Calculations on LiTaRuGe in F-43m with DFT (r2SCAN) yield a formation energy of -0.46 eV per atom.

With DFT (r2SCAN), we obtain for Ga3B4P7 in I-4m2 a wavenumber of the lowest-lying optical phonon at the Brillouin zone centre (negative if imaginary) of 85.87 1/cm.

Calculations on TiRh4Zn2Mg in P4/mmm with LDA+SOC yield a N(E) within ~0.2 eV of EF of 0.392 states/eV per atom.

With DFT (PBEsol), we obtain for Ba2ZnSn in Fm-3m a wavenumber of the lowest-lying optical phonon at the Brillouin zone centre (negative if imaginary) of 60.08 1/cm.